Task: estimate the r2SCAN with HSE06 band edges result for Fe on Ca's site in CaAgSb in Pnma.
Answer: unpaired electrons (charge 0) 4 and unpaired electrons (charge -1) 3

Q: What does r2SCAN with HSE06 band edges give for nitrogen substituting for oxygen (N_O) in spurrite Ca5Si2O8(CO3) (reduced coordinates (0.26, 0.7, 0.21), position 4e) (remark: further charges may be stable)?
A: The unpaired electrons (charge 0) is 1 and the unpaired electrons (charge -1) is 0.00.

Q: What does r2SCAN with HSE06 band edges give for Ni on Lu's site in LuBiO3 in Pnma?
A: The unpaired electrons (charge +1) is 0.00, the unpaired electrons (charge 0) is 1, the unpaired electrons (charge -1) is 2 and the unpaired electrons (charge -3) is 0.00.

Task: estimate the r2SCAN+rVV10 with HSE06 band edges result for lithium substituting for calcium (Li_Ca) in BaCaMgSbP in Cmc21 (remark: further charges may be stable).
Answer: unpaired electrons (charge 0) 1 and unpaired electrons (charge -1) 0.00

Task: estimate the r2SCAN+rVV10 with HSE06 band edges result for tellurium on the zinc site (Te_Zn) in cubic zinc telluride.
Answer: unpaired electrons (charge +2) 0.00, unpaired electrons (charge +1) 1, unpaired electrons (charge 0) 0.00, unpaired electrons (charge -1) 1 and unpaired electrons (charge -2) 0.00

Q: What does r2SCAN with HSE06 band edges give for C on O's site in RbDyO2 in R-3m (remark: further charges may be stable)?
A: The unpaired electrons (charge +4) is 0.00, the unpaired electrons (charge 0) is 2, the unpaired electrons (charge -1) is 1 and the unpaired electrons (charge -2) is 0.00.

Task: estimate the r2SCAN with HSE06 band edges result for fluorine substituting for selenium (F_Se) in cobalt phosphoselenide in Pbca (remark: further charges may be stable).
Answer: unpaired electrons (charge +1) 0.00 and unpaired electrons (charge 0) 1

Task: estimate the r2SCAN+rVV10 with HSE06 band edges result for Mg vacancy in MgCdSe2 in R3m.
Answer: unpaired electrons (charge +2) 0.00, unpaired electrons (charge -1) 1 and unpaired electrons (charge -2) 0.00

Task: estimate the r2SCAN with HSE06 band edges result for a missing silicon atom (V_Si) in HfSnSi2O7 in C2.
Answer: unpaired electrons (charge -2) 0.00, unpaired electrons (charge -3) 1 and unpaired electrons (charge -4) 0.00

Task: estimate the r2SCAN with HSE06 band edges result for Be vacancy in Ag2BeSnS4 in I-4 (remark: further charges may be stable).
Answer: unpaired electrons (charge 0) 0.00, unpaired electrons (charge -1) 1 and unpaired electrons (charge -2) 0.00

Task: estimate the r2SCAN with HSE06 band edges result for O vacancy in Ba4Nb2TeO12 in R3m (site 9b at 0.17 0.83 0.5) (remark: further charges may be stable).
Answer: unpaired electrons (charge +2) 0.00 and unpaired electrons (charge +1) 1

Q: What does r2SCAN+rVV10 with HSE06 band edges give for tin substituting for indium (Sn_In) in In2Se2S in C2/m (on the 4i (0.12, 0, 0.44) site) (remark: The perfect crystal gains by a distortion that a defect or a carrier set off in another calculation, so it is probably unstable at 0 K, and these numbers are for the undistorted form)?
A: The unpaired electrons (charge +1) is 0.00, the unpaired electrons (charge 0) is 1 and the unpaired electrons (charge -1) is 0.00.

Q: What does r2SCAN with HSE06 band edges give for a missing zinc atom (V_Zn) in orthorhombic zinc silicon nitride (remark: further charges may be stable)?
A: The unpaired electrons (charge 0) is 2, the unpaired electrons (charge -1) is 1 and the unpaired electrons (charge -2) is 0.00.

Q: What does r2SCAN with HSE06 band edges give for magnesium on the molybdenum site (Mg_Mo) in tetragonal strontium magnesium molybdate (remark: further charges may be stable)?
A: The unpaired electrons (charge -1) is 1, the unpaired electrons (charge -2) is 2, the unpaired electrons (charge -3) is 1 and the unpaired electrons (charge -4) is 0.00.

Task: estimate the r2SCAN with HSE06 band edges result for carbon substituting for oxygen (C_O) in trigonal yttrium oxyfluoride (remark: further charges may be stable).
Answer: unpaired electrons (charge +4) 0.00, unpaired electrons (charge +2) 2, unpaired electrons (charge +1) 1, unpaired electrons (charge 0) 2, unpaired electrons (charge -1) 1 and unpaired electrons (charge -2) 0.00

Task: estimate the r2SCAN with HSE06 band edges result for cobalt substituting for magnesium (Co_Mg) in Mg3Nb2O8 in Cmce (reduced coordinates (0.25, 0.13, 0.25), position 8e).
Answer: unpaired electrons (charge +2) 1, unpaired electrons (charge +1) 0.00, unpaired electrons (charge 0) 3, unpaired electrons (charge -1) 2, unpaired electrons (charge -2) 1 and unpaired electrons (charge -3) 0.00